First-principles data

## Sn9In2Ba3 (Immm, orthorhombic)
r²SCAN results
remark: elastically unstable
ρ_calc: 6.35 g/cm³